MgTi$_5$Pd$_6$ [Immm, #71] by r²SCAN → resistivity–mean free path product along the worst axis 24.7 ×10⁻¹⁶ Ω m²
SrAg2PdCl6 [P1] by r2SCAN+rVV10 → splitting of the top two valence bands 0.09 eV
Pt$_6$CuSn [Fm$\bar{3}$m, #225] by r²SCAN → imaginary dielectric function ε$_2$ (interband only) at 0.5 eV 49, imaginary dielectric function ε$_2$ (interband only) at 0.75 eV 77, imaginary dielectric function ε$_2$ (interband only) at 1 eV 64, imaginary dielectric function ε$_2$ (interband only) at 1.25 eV 40, imaginary dielectric function ε$_2$ (interband only) at 1.5 eV 32, imaginary dielectric function ε$_2$ (interband only) at 2 eV 33
TlPO$_2$F$_2$ [Cmcm, #63] by r2SCAN+rVV10 → Tl 6s orbital occupancy per atom 1.9, occupied Tl 6s band center relative to the valence band maximum -2.04 eV, Tl 6p orbital occupancy per atom 0.4, occupied Tl 6p band center relative to the valence band maximum -3.55 eV, P 3p orbital occupancy per atom 1.1, occupied P 3p band center relative to the valence band maximum -5.22 eV